r2SCAN+rVV10 predicts that monoclinic Hg$_{2}$OCl (C2/m) has a mass density of 8.55 g cm⁻³, an energy relative to the most stable decomposition products of 47 meV/atom and a cohesive energy (E$_{coh}$) of 1.96 eV/atom. Experimentally, Hg2OCl (terlinguaite, C2/c) has a density of 9.31 g/cm³ (X-ray).